Calculated properties

CCl2F2 (space group Fdd2) | TASK | calculated smallest valence-to-conduction band gap at the same k-point 7.002 eV
Sc4AlInSi4 (space group P4/m) | mBEEF | mean atomic volume 18 Å^3/atom
Co6LiZnGa4 (space group #139), +1% biaxial strain in the (100) plane | r2SCAN+SOC | mean density of states in a window of roughly ±0.4 eV centred on E_F 0.667 states/eV per atom
NbCo4Al (space group #216) | r2SCAN | mean density of states in a window of roughly ±0.2 eV centred on E_F 1.169 states/eV per atom | G_VRH 99.49 GPa | Hill Young's modulus E_H 262.2 GPa | elastic constant C11 349.7 GPa | elastic constant C12 184.7 GPa | elastic constant C44 112.8 GPa
TiSe2 (space group #205) | r2SCAN+D3(BJ) | mean density of states in a window of roughly ±0.4 eV centred on E_F 0.764 states/eV per atom | G_VRH 39.67 GPa | Hill Young's modulus E_H 104.6 GPa | energy difference ΔE with respect to the octahedral 1T phase 312.1 meV atom⁻¹ | Hill-averaged Poisson ratio 0.318 | longitudinal wave speed c_L in a polycrystal 5.189 km/s
Ca3NbFe2S9 (space group P-3m1) | HSE06 | magnetization M 0.7 μB per atom
Hf5W2 (space group #166) | r2SCAN+D3(BJ)-ATM+SOC (remark: doubtful: it includes the strain energy of another functional's geometry) | E_f 0.2 eV per atom
Ti2V2SSe7 (space group P3m1) | rev-vdW-DF2 | magnetization M 0.1 μB per atom
ZrHg2Sb (space group #119) | PET-OMAD-S (machine-learned potential) | K_0 90 GPa
Ag2CdSiSeTe3 (space group #1), P1 order with 42% unlike pairs | PBEsol | E_f -0.2 eV per atom
TaNbAu8Ag2 (space group P4/mmm) | r2SCAN-L (remark: doubtful: it includes the strain energy of another functional's geometry) | E_f 0.0 eV per atom
C7H5AtO2 (space group #4) | rVV10 (remark: without LO-TO splitting) | top zone-centre optical mode 3104 cm-1